Calculated properties

When a Bi2O2Se(100) slab (space group C2/c) (d_slab = 16.5 Å) is calculated with HISS+SOC, the electron affinity is 3.0 eV.

When an Au2SnBi(100) slab (space group Pmmn) (d_slab = 8.8 Å) is calculated with r2SCAN+SOC (remark: doubtful: it includes the strain energy of another functional's geometry), the surface energy is 0.6 J/m2.